DFT results

* VMoAl₆ (P4/mmm, tetragonal), without spin polarization: r2SCAN shear modulus G 94 GPa, elastic modulus (E) 230 GPa
* ZrGa2-type TiAl₂: r2SCAN calculated density 3.59 g/cm^3, formation energy ΔE_cp relative to the most competing phases -16 meV/atom, E_coh per atom 4.42 eV atom⁻¹, density of states at the Fermi level 0.36 per eV per atom [lab value: TiAl2 (I41/amd): density 3.512 g/cm³ (X-ray density)]
* LiCO₂Br (I4/m, tetragonal): r2SCAN+rVV10 volume per atom 19.5 Å3/atom
* KScSe₂ (R-3m, rhombohedral): r2SCAN volume per atom 26.1 Å3/atom
* Ti₅Sn₂S₁₂ (C2/m, monoclinic): HSE06 theoretical smallest direct band-gap energy E_g,dir 0.95 eV
* BaMgPt (Pnma, orthorhombic): r2SCAN calculated density 7.37 g/cm^3, E_coh per atom 3.86 eV atom⁻¹, density of states at the Fermi level 0.35 per eV per atom
* ZrO₂ (P-62m, hexagonal): PBE magnetic moment 0.00 μB per atom
* Y4Os3Ga5 (Amm2): PBE calculated density 9.49 g/cm^3, formation energy ΔE_cp relative to the most competing phases 25 meV/atom, E_coh per atom 5.09 eV atom⁻¹, density of states at the Fermi level 0.71 per eV per atom
* RbRu₄O₈ (I4/m, tetragonal): r2SCAN+rVV10 formation energy per atom -1.30 eV atom⁻¹
* Gd₂Ti₅Te₁₂ (P-3, trigonal): r2SCAN+rVV10 maximum local moment m_max 7.03 μB, net magnetization 0.00 T, spin polarization ratio at the Fermi energy (absolute value) 0.0 %, energy gain of the FM state over the most stable alternative spin configuration -11 meV per magnetic atom
* CsAuS2 (C2/c): r2SCANh formation energy per atom -0.70 eV atom⁻¹
* Ba₂BeBiN (Cmcm, orthorhombic): r2SCAN calculated density 4.47 g/cm^3, formation energy ΔE_cp relative to the most competing phases 163 meV/atom, E_coh per atom 3.99 eV atom⁻¹